Computed values

- pristine W(110), reaction MoOF4 → MoF4* + O* at a full inhibitor layer of butanethiol (bound by BuSH → C4H9* + S* + ½ H2; 2.7 per nm²), supercell area of 1.48 nm²: r2SCAN+rVV10 (remark: an unconfirmed saddle; the inhibitors move aside, over an unknown barrier) reacting Mo-O distance at the transition state 2.02 Å, reacting Mo-W distance at the transition state 2.59 Å, reacting O-W distance at the transition state 2.76 Å
- clean TiN(100), reaction [C2H3O2]* + Mo(MeCp)(CO)2(NO) → [C2H3O2]Mo(MeCp)(CO)(NO)* + CO (Mo(MeCp)(CO)2(NO) = dicarbonyl(methylcyclopentadienyl)(nitrosyl)molybdenum) at a full inhibitor layer of acetic acid (bound by AcOH → C2H3O2* + ½ H2; 5.6 per nm²), supercell area of 1.78 nm²: r2SCAN+rVV10 (remark: an unconfirmed saddle; other bonds change too) reacting Mo-O distance at the transition state 2.17 Å, reacting Mo-C distance at the transition state 2.58 Å
- amorphous Al2O3 with 7.2 OH per nm², reaction Mo(cht)(CO)3 → Mo(cht)(CO)2* + CO (Mo(cht)(CO)3 = tricarbonyl(cycloheptatriene)molybdenum) at a full inhibitor layer of acetic acid (bound by AcOH + OH* → C2H3O2* + H2O; 5.4 per nm²), less one molecule per cell,, 1.11 nm² cell: r2SCAN+rVV10 (remark: a spectator ligand has slipped on or left its metal; one patch of a glass that a learned potential made; the reference layer relaxed to a lower form; the slab has a lower form) reacting Mo-O distance at the transition state 2.66 Å, reacting Mo-C distance at the transition state 2.93 Å
- a-SiO$_{2}$ (4.1 OH/nm²), reaction [C4H7O2]* + MoCl5 → Cl* + [C4H7O2]MoCl4 at a full inhibitor layer of butanoic acid (bound by nPrCOOH + OH* → C4H7O2* + H2O; 3.4 per nm²), less one molecule per cell,, supercell area of 1.45 nm²: r2SCAN+rVV10 (remark: one patch of a glass that a learned potential made; the slab has a lower form) reacting Mo-O distance at the transition state 2.30 Å, reacting Cl-Si distance at the transition state 2.28 Å, reacting Mo-Cl distance at the transition state 2.57 Å, reacting O-Si distance at the transition state 2.12 Å
- amorphous Si3N4 with 4.3 NH2 and 4.3 NH per nm², reaction [C5H7O2]* + MoCl5 → Cl* + [C5H7O2]MoCl4 at a full inhibitor layer of acetylacetone (enol) (bound by Hacac + NH2* → C5H7O2* + NH3; 3.4 per nm²), less one molecule per cell,, 1.16 nm² cell: r2SCAN+rVV10 (remark: one patch of a glass that a learned potential made; the slab has a lower form) reacting Mo-O distance at the transition state 2.14 Å, reacting Cl-Si distance at the transition state 2.93 Å, reacting Mo-Cl distance at the transition state 2.37 Å, reacting O-Si distance at the transition state 2.13 Å
- pristine Mo(110), reaction [O]* + Mo(CO)6 → [O]Mo(CO)5* + CO at a full inhibitor layer of butanoic acid (bound by nPrCOOH → C4H7O* + O* + ½ H2; 3.9 per nm²), supercell area of 1.54 nm²: r2SCAN+rVV10 (remark: an unconfirmed saddle) reacting Mo-O distance at the transition state 2.30 Å, reacting Mo-C distance at the transition state 2.96 Å